Relaxed structures from a DFT study of Cu on Ga's site at the As core of the perfect 60° dislocation in GaAs (F-43m)

They can include metastable forms and reference structures, such as a clean host or a free molecule. Learned potentials proposed many of the starting structures, and made any amorphous part.

The defect in the dipole's cell (As288CuGa287), relaxed in r2SCAN:
576
Lattice="18.9511 -19.7375 -0.8986 22.6495 19.7375 0.508 0 0 16.0337" pbc="T T T"
As 24.811 -0.425 -0.206
As 23.006 -3.698 0.031
Ga 18.329 -2.87 0.021
Ga 25.313 -2.861 0.031
As 16.092 -3.745 0.108
As 20.668 -16.862 0.191
Ga 23.055 -16.04 0.172
As 23.199 -13.565 0.229
As 25.606 -10.267 0.241
Ga 20.928 -9.446 0.225
As 20.869 -6.984 0.173
As 27.955 -6.909 0.221
Ga 16.26 -6.188 0.229
Ga 23.175 -6.161 0.154
As 30.335 -3.427 0.199
Ga 16.133 -16.042 0.255
As 16.284 -13.588 0.314
Ga 25.559 -12.761 0.252
Ga 18.586 -12.74 0.259
As 18.624 -10.281 0.265
Ga 27.95 -9.428 0.286
Ga 30.298 -5.983 0.283
Ga 14.068 -9.484 0.371
As 14.007 -7.06 0.372
Ga 11.641 -3.03 0.413
As 11.13 -0.672 0.416
As 11.782 -10.288 0.485
Ga 32.88 -2.736 0.495
Ga 9.471 -6.372 0.597
As 40.463 -0.438 0.639
As 7.16 -7.052 0.704
As 9.467 -3.994 0.708
As 33.509 -0.318 0.731
Ga 35.923 0.44 0.684
Ga 5.178 -2.85 0.845
As 36.47 2.861 0.825
Ga 34.445 7.042 0.943
As 5.738 -0.442 1.041
Ga 8.181 0.303 1.041
Ga 1.251 0.435 0.999
Ga 32.14 3.967 0.999
As 32.132 6.356 1.048
As 8.828 2.742 1.138
As 29.904 3.106 1.138
Ga 29.812 10.28 1.149
Ga 27.56 7.074 1.234
As 27.521 9.493 1.247
Ga 11.334 3.453 1.29
As 11.312 6.011 1.27
Ga 13.643 6.933 1.343
As 13.656 9.455 1.288
Ga 22.973 10.284 1.346
Ga 25.335 13.592 1.323
Ga 25.439 3.746 1.418
As 18.401 6.159 1.421
As 25.31 6.19 1.353
Ga 20.707 6.987 1.41
As 20.668 9.448 1.378
Ga 16.001 10.278 1.356
As 23.031 12.74 1.371
As 16.067 12.766 1.357
Ga 18.429 13.561 1.392
As 18.635 16.023 1.448
As 25.512 16.042 1.398
Ga 21.016 16.866 1.443
As 16.242 2.843 1.492
As 23.203 2.865 1.517
Ga 18.544 3.694 1.512
As 14.437 -0.529 1.643
Ga 16.665 0.397 1.723
As 21.346 -0.432 1.788
As 28.266 -0.352 1.789
Ga 23.606 0.427 1.757
As 19.511 -3.709 2.046
Ga 21.786 -2.872 2.007
As 26.597 -3.648 2.079
Ga 14.927 -2.922 2.099
Ga 28.945 -2.765 2.133
Ga 30.268 0.903 2.071
As 17.214 -16.886 2.245
Ga 19.552 -16.026 2.202
Ga 22.045 -12.735 2.231
As 22.092 -10.265 2.23
Ga 24.42 -9.444 2.231
As 17.415 -7.007 2.233
As 24.383 -6.967 2.173
Ga 19.693 -6.165 2.17
Ga 26.711 -6.128 2.2
As 19.715 -13.565 2.254
Ga 15.188 -12.741 2.33
As 29.116 -10.313 2.31
Ga 17.484 -9.457 2.274
As 31.475 -6.881 2.317
As 15.205 -10.308 2.354
Ga 12.869 -6.287 2.399
As 12.755 -3.877 2.382
Ga 10.639 -9.537 2.518
Ga 33.855 -6.119 2.457
As 34.021 -3.635 2.504
As 10.612 -7.14 2.568
Ga 36.463 -2.862 2.56
Ga 6.074 -6.207 2.732
As 36.989 -0.434 2.673
Ga 39.379 0.416 2.653
As 6.165 -3.776 2.825
Ga 8.47 -3.097 2.754
Ga 32.576 0.727 2.777
Ga 35.47 3.779 2.846
As 35.546 6.199 2.92
As 2.277 -0.416 3.024
Ga 4.652 0.439 3.026
As 33.176 3.082 2.97
As 9.085 -0.736 3.099
As 5.211 2.866 3.094
Ga 7.657 3.62 3.124
Ga 30.995 7.107 3.076
As 30.963 9.508 3.128
Ga 28.759 3.898 3.16
As 7.758 6.116 3.169
As 28.716 6.305 3.22
As 12.653 2.706 3.347
Ga 10.135 6.892 3.25
As 24.11 9.456 3.343
Ga 12.484 10.325 3.271
Ga 26.392 10.304 3.268
As 26.425 12.74 3.312
As 26.593 2.914 3.427
As 14.87 6.125 3.373
As 21.876 6.161 3.419
Ga 17.198 6.969 3.411
Ga 24.156 7.008 3.362
As 17.175 9.446 3.369
Ga 19.505 10.265 3.381
As 19.571 12.73 3.395
Ga 21.9 13.565 3.383
As 22.098 16.022 3.445
Ga 24.433 16.889 3.413
Ga 13.131 0.246 3.532
As 19.753 2.862 3.542
Ga 14.972 3.639 3.452
Ga 22.029 3.706 3.506
Ga 27.035 0.5 3.741
As 17.867 -0.44 3.78
As 24.812 -0.428 3.802
Ga 20.134 0.417 3.756
As 23.006 -3.7 4.04
Ga 18.331 -2.874 4.031
Ga 25.313 -2.864 4.04
As 16.095 -3.745 4.119
As 20.651 -16.857 4.206
Ga 23.027 -16.018 4.197
As 23.189 -13.551 4.24
As 25.603 -10.264 4.246
Ga 20.926 -9.451 4.233
As 20.867 -6.987 4.181
As 27.955 -6.912 4.227
Ga 16.265 -6.192 4.24
Ga 23.173 -6.163 4.161
As 30.336 -3.428 4.206
Ga 16.135 -16.041 4.264
As 16.281 -13.586 4.324
Ga 25.551 -12.755 4.261
Ga 18.585 -12.742 4.267
As 18.622 -10.284 4.273
Ga 27.95 -9.433 4.292
Ga 30.298 -5.985 4.29
Ga 14.079 -9.514 4.375
As 14.024 -7.096 4.37
Ga 11.647 -3.058 4.398
As 11.796 -10.325 4.485
Ga 32.883 -2.736 4.501
As 11.137 -0.69 4.473
Ga 9.469 -6.403 4.598
As 7.154 -7.067 4.71
As 9.47 -4.019 4.707
As 40.434 -0.438 4.659
As 33.514 -0.317 4.736
Ga 35.929 0.442 4.689
Ga 5.157 -2.865 4.846
As 36.47 2.866 4.834
Ga 34.451 7.012 4.948
Ga 8.095 0.322 5.024
Ga 1.204 0.444 5.034
Ga 32.139 3.959 5.006
As 5.683 -0.443 5.052
As 29.903 3.099 5.145
As 32.132 6.346 5.055
As 8.801 2.733 5.155
Ga 27.558 7.066 5.242
Ga 29.811 10.264 5.156
Ga 11.323 3.437 5.297
As 11.306 5.996 5.285
As 13.652 9.445 5.297
As 27.517 9.486 5.255
Ga 25.327 13.584 5.331
Ga 25.438 3.741 5.425
As 18.394 6.15 5.429
As 25.308 6.185 5.361
Ga 13.642 6.921 5.353
Ga 20.702 6.981 5.418
As 20.663 9.442 5.386
Ga 15.997 10.272 5.365
Ga 22.967 10.279 5.354
As 23.023 12.735 5.378
As 16.062 12.76 5.366
Ga 18.424 13.556 5.403
As 25.494 16.037 5.405
As 16.233 2.833 5.503
As 23.202 2.861 5.524
Ga 18.54 3.685 5.522
As 18.625 16.02 5.461
Ga 21.002 16.863 5.462
As 14.367 -0.535 5.713
Ga 16.628 0.385 5.744
As 21.348 -0.437 5.792
As 28.267 -0.355 5.797
Ga 23.607 0.424 5.763
Ga 21.786 -2.877 6.018
As 19.509 -3.712 6.058
As 26.599 -3.649 6.086
Ga 14.941 -2.926 6.116
Ga 28.946 -2.766 6.14
Ga 30.271 0.897 6.076
Ga 19.547 -16.022 6.224
Ga 22.042 -12.731 6.25
As 22.091 -10.263 6.241
Ga 24.419 -9.441 6.239
As 17.415 -7.011 6.245
As 24.383 -6.966 6.18
Ga 19.693 -6.168 6.18
Ga 26.711 -6.129 6.206
As 17.21 -16.885 6.258
As 19.713 -13.562 6.266
Ga 15.187 -12.74 6.346
As 29.114 -10.311 6.317
Ga 17.483 -9.461 6.285
As 31.474 -6.881 6.325
As 12.788 -3.936 6.338
As 15.201 -10.305 6.377
Ga 12.884 -6.344 6.39
Ga 10.647 -9.588 6.51
As 10.628 -7.2 6.544
Ga 33.853 -6.119 6.465
As 34.017 -3.635 6.513
Ga 36.457 -2.862 6.572
Ga 6.059 -6.239 6.737
Ga 8.412 -3.174 6.733
As 36.979 -0.433 6.686
Ga 39.363 0.42 6.675
As 6.114 -3.808 6.83
Ga 32.579 0.726 6.784
Ga 35.47 3.78 6.861
As 35.544 6.202 6.94
As 2.268 -0.412 7.038
As 33.176 3.082 6.98
As 8.847 -0.773 7.101
Ga 4.636 0.456 7.053
As 5.195 2.879 7.107
Ga 7.633 3.639 7.143
Ga 30.993 7.094 7.083
As 30.961 9.492 7.135
Ga 28.758 3.891 7.168
As 7.751 6.128 7.175
As 28.713 6.297 7.227
Ga 10.13 6.895 7.261
Ga 12.483 10.325 7.279
Ga 26.385 10.292 7.274
As 26.41 12.726 7.319
As 12.631 2.724 7.392
As 26.591 2.91 7.435
As 14.865 6.12 7.386
As 21.874 6.158 7.427
Ga 17.198 6.964 7.421
Ga 24.154 7.002 7.369
As 17.174 9.442 7.378
As 24.103 9.45 7.35
Ga 19.505 10.263 7.391
As 19.571 12.728 7.404
Ga 21.902 13.564 7.395
Ga 24.438 16.89 7.431
Ga 14.984 3.635 7.473
Ga 22.031 3.703 7.513
As 22.101 16.022 7.457
As 19.756 2.859 7.55
Ga 13.184 0.321 7.686
Ga 27.036 0.497 7.748
As 17.873 -0.443 7.781
As 24.814 -0.431 7.808
Ga 20.14 0.414 7.757
As 23.008 -3.703 8.049
Ga 18.328 -2.876 8.045
Ga 25.315 -2.866 8.048
As 16.09 -3.75 8.135
As 20.656 -16.856 8.221
Ga 23.038 -16.023 8.238
Ga 20.928 -9.45 8.244
As 20.87 -6.988 8.191
As 27.955 -6.907 8.235
Ga 23.176 -6.166 8.171
As 30.335 -3.426 8.214
As 11.014 -0.901 8.23
Ga 16.133 -16.041 8.277
As 16.282 -13.587 8.336
As 23.193 -13.552 8.254
Ga 18.585 -12.742 8.28
Ga 25.551 -12.744 8.277
As 18.624 -10.284 8.284
As 25.603 -10.255 8.252
Ga 27.95 -9.425 8.3
Ga 16.26 -6.197 8.251
Ga 30.298 -5.982 8.298
Ga 14.069 -9.496 8.398
As 14.008 -7.073 8.406
Ga 11.642 -3.268 8.351
As 11.784 -10.303 8.516
Ga 32.88 -2.735 8.511
Ga 9.471 -6.535 8.572
As 9.461 -4.173 8.619
As 7.14 -7.099 8.713
As 40.438 -0.436 8.67
As 33.509 -0.316 8.748
Ga 35.923 0.442 8.703
As 36.469 2.864 8.846
Ga 5.174 -2.86 8.87
Ga 32.14 3.962 9.017
Ga 34.447 7.029 8.968
As 5.646 -0.418 9.085
Ga 1.212 0.445 9.06
Ga 7.994 0.426 9.094
As 32.132 6.35 9.067
As 8.781 2.791 9.175
As 29.903 3.104 9.156
Ga 29.798 10.238 9.163
As 11.302 6.021 9.302
Ga 27.554 7.056 9.25
As 13.653 9.452 9.306
As 27.507 9.472 9.262
Ga 25.334 13.591 9.344
Ga 11.336 3.477 9.358
Ga 25.437 3.738 9.434
As 18.401 6.156 9.439
As 25.304 6.18 9.37
Ga 13.645 6.93 9.368
Ga 20.708 6.985 9.427
As 20.668 9.446 9.395
Ga 16 10.276 9.374
Ga 22.973 10.283 9.364
As 23.03 12.739 9.389
As 16.064 12.764 9.374
Ga 18.426 13.559 9.412
As 25.506 16.044 9.422
As 16.247 2.844 9.519
As 23.202 2.86 9.533
Ga 18.553 3.692 9.53
As 18.627 16.022 9.47
Ga 21.005 16.865 9.475
As 14.397 -0.523 9.737
Ga 16.654 0.397 9.741
As 21.353 -0.437 9.795
As 28.267 -0.354 9.806
Ga 23.611 0.423 9.769
Ga 21.788 -2.877 10.025
As 19.512 -3.713 10.066
As 26.599 -3.648 10.095
Ga 14.907 -2.941 10.115
Ga 28.946 -2.765 10.149
Ga 30.269 0.901 10.089
Ga 19.549 -16.023 10.236
As 24.385 -6.967 10.191
Ga 19.694 -6.169 10.188
Ga 26.712 -6.128 10.216
As 17.211 -16.885 10.268
As 19.716 -13.562 10.276
Ga 22.046 -12.73 10.262
As 22.093 -10.263 10.251
As 29.118 -10.292 10.325
Ga 17.483 -9.46 10.294
Ga 24.422 -9.443 10.252
As 17.416 -7.012 10.253
As 31.477 -6.872 10.333
Ga 15.186 -12.738 10.355
As 15.202 -10.304 10.386
Ga 12.856 -6.28 10.425
As 12.72 -3.858 10.424
As 9.675 -0.882 10.358
Ga 10.638 -9.539 10.549
Ga 33.856 -6.114 10.474
As 34.019 -3.632 10.522
As 10.603 -7.14 10.601
Ga 8.596 -3.154 10.63
Ga 36.459 -2.861 10.582
Ga 6.101 -6.18 10.738
As 36.981 -0.432 10.696
Ga 39.367 0.419 10.687
As 6.244 -3.74 10.816
Ga 32.576 0.728 10.796
Ga 35.468 3.782 10.871
As 33.175 3.082 10.99
As 35.544 6.203 10.951
As 2.285 -0.413 11.054
Ga 4.672 0.437 11.147
As 5.229 2.873 11.131
Ga 30.996 7.106 11.096
As 30.961 9.506 11.149
Ga 7.676 3.66 11.224
Ga 28.759 3.898 11.179
As 7.759 6.152 11.184
As 28.716 6.305 11.238
Ga 10.131 6.923 11.284
Ga 12.487 10.336 11.289
Ga 26.402 10.316 11.283
As 26.449 12.755 11.323
As 12.666 2.748 11.405
As 26.593 2.914 11.445
As 14.879 6.143 11.396
As 21.881 6.167 11.436
Ga 17.207 6.979 11.429
Ga 24.161 7.014 11.378
As 17.181 9.454 11.387
As 24.119 9.464 11.359
Ga 19.511 10.27 11.399
As 19.576 12.734 11.413
Ga 21.906 13.568 11.404
Ga 24.444 16.895 11.449
Ga 14.987 3.66 11.478
Ga 22.036 3.71 11.522
As 22.108 16.025 11.467
As 19.761 2.866 11.561
Ga 13.138 0.292 11.662
As 17.888 -0.436 11.781
As 24.814 -0.428 11.817
Ga 20.151 0.419 11.758
Ga 27.036 0.5 11.758
Ga 18.323 -2.873 12.045
As 16.084 -3.747 12.133
As 23.008 -3.701 12.058
Ga 25.315 -2.864 12.057
As 20.661 -16.86 12.229
Ga 23.046 -16.024 12.233
As 20.87 -6.986 12.2
As 27.956 -6.905 12.246
Ga 23.176 -6.164 12.18
As 30.335 -3.425 12.224
Ga 16.132 -16.04 12.285
As 16.282 -13.585 12.344
As 23.199 -13.552 12.264
Ga 18.586 -12.741 12.287
Ga 25.561 -12.748 12.29
As 18.625 -10.283 12.292
As 25.606 -10.257 12.268
Ga 20.928 -9.449 12.253
Ga 27.951 -9.422 12.312
Ga 16.259 -6.192 12.255
Ga 30.299 -5.98 12.308
Ga 14.069 -9.489 12.402
As 14.007 -7.065 12.407
As 10.999 -0.609 12.358
As 11.787 -10.3 12.526
Ga 11.615 -2.986 12.455
Ga 32.88 -2.735 12.52
Ga 9.457 -6.321 12.614
As 7.159 -7.038 12.728
As 9.434 -3.923 12.735
As 40.443 -0.436 12.681
Ga 35.923 0.443 12.712
As 33.509 -0.316 12.757
Ga 5.234 -2.805 12.852
As 36.469 2.864 12.855
As 5.948 -0.456 12.995
Ga 32.139 3.964 13.026
Ga 34.447 7.032 12.977
Ga 1.221 0.438 13.067
As 8.881 2.719 13.146
As 32.132 6.352 13.077
Cu 8.148 0.486 13.235
As 29.902 3.106 13.165
Ga 29.815 10.289 13.172
Ga 11.297 3.513 13.329
As 11.327 6.051 13.302
Ga 27.562 7.078 13.259
As 13.662 9.47 13.314
As 27.525 9.499 13.272
Ga 25.351 13.6 13.345
Ga 25.441 3.748 13.443
As 18.405 6.166 13.447
As 25.313 6.193 13.379
Ga 13.653 6.954 13.374
Ga 20.712 6.992 13.435
As 20.673 9.452 13.403
Ga 16.006 10.287 13.382
Ga 22.979 10.29 13.371
As 23.043 12.745 13.394
As 16.069 12.772 13.383
Ga 18.43 13.563 13.42
As 25.561 16.046 13.409
As 16.251 2.856 13.523
As 23.206 2.866 13.542
Ga 18.553 3.702 13.54
As 18.631 16.025 13.478
Ga 21.009 16.866 13.482
As 14.461 -0.512 13.687
Ga 16.686 0.414 13.745
As 21.352 -0.431 13.805
As 28.266 -0.352 13.816
Ga 23.61 0.428 13.778
Ga 21.785 -2.873 14.03
As 19.508 -3.709 14.069
As 26.599 -3.647 14.105
Ga 14.925 -2.919 14.124
Ga 30.268 0.903 14.099
Ga 19.55 -16.023 14.236
As 24.384 -6.965 14.201
Ga 19.692 -6.165 14.195
Ga 26.712 -6.126 14.226
Ga 28.946 -2.764 14.158
As 17.212 -16.886 14.274
As 19.717 -13.562 14.283
Ga 22.047 -12.73 14.265
As 22.094 -10.262 14.259
As 29.118 -10.297 14.336
Ga 17.483 -9.457 14.3
Ga 24.422 -9.441 14.261
As 17.415 -7.008 14.259
As 31.476 -6.873 14.343
Ga 15.186 -12.735 14.361
As 15.201 -10.3 14.39
Ga 12.861 -6.261 14.42
As 12.743 -3.844 14.413
Ga 10.633 -9.509 14.539
Ga 33.856 -6.115 14.483
As 34.019 -3.632 14.531
As 10.601 -7.105 14.586
Ga 36.459 -2.861 14.588
As 36.981 -0.433 14.703
Ga 39.366 0.418 14.691
Ga 6.081 -6.185 14.761
As 6.175 -3.757 14.848
Ga 8.46 -2.993 14.823
Ga 32.576 0.728 14.804
Ga 35.468 3.782 14.878
As 2.359 -0.419 15.028
Ga 4.793 0.401 14.984
As 33.175 3.083 14.998
As 35.544 6.204 14.958
As 9.102 -0.649 15.064
As 5.256 2.853 15.107
Ga 7.713 3.62 15.112
Ga 30.996 7.117 15.102
Ga 28.759 3.904 15.187
As 7.769 6.122 15.195
As 28.717 6.312 15.245
As 30.963 9.519 15.154
Ga 10.136 6.915 15.28
Ga 12.487 10.335 15.297
Ga 26.397 10.314 15.293
As 26.435 12.749 15.337
As 12.654 2.729 15.364
As 14.877 6.137 15.399
As 21.881 6.167 15.444
Ga 17.203 6.977 15.437
Ga 24.16 7.013 15.387
As 17.181 9.454 15.394
As 24.115 9.462 15.368
Ga 19.511 10.271 15.407
As 19.581 12.736 15.419
Ga 21.914 13.571 15.407
Ga 24.476 16.896 15.425
As 26.594 2.918 15.453
Ga 14.97 3.649 15.481
Ga 22.034 3.712 15.531
As 22.128 16.027 15.465
Ga 13.137 0.263 15.563
As 19.76 2.867 15.569
As 17.892 -0.434 15.795
Ga 20.152 0.421 15.773
Ga 27.034 0.503 15.767
